- CaMoN₂ (Pnma), no spin: DFT (r2SCAN) volume 12.0 Å³ per atom
- HgInPTe (R3m): r2SCAN+rVV10 volume 29.6 Å³ per atom